HISS run on orthorhombic Al2Pt2RuCoTi2 [C222, No. 21] (remark: doubtful: the cell and its end members may not have kept one structure) finished: alloy formation enthalpy from the I-4m2 parent compounds TiCoPtAl and TiRuPtAl = -147.9 meV per atom